1. Mn segregated at the Σ9 (221)[1-10] symmetric tilt grain boundary in bcc Mo, area per solute atom of 0.89 nm²: RPBE (remark: the same calculation in r2SCAN missed its lab check) segregation energy from a substitutional site in bulk Mo (negative if bound) (most stable site) -1.11 eV
2. interfacial Ge in the Mo(110)/N-TiN(111) coincidence interface (N-terminated TiN), one solute atom per 0.98 nm², with TiN strained 0.2% and -2.7% to fit a 14:13 surface-cell match at 0.8° rotation: RPBE (remark: not checked against measurements; an idealized interface, with no sites tried inside the TiN) segregation energy from a substitutional site in bulk Mo (negative if bound) (most stable site) -0.31 eV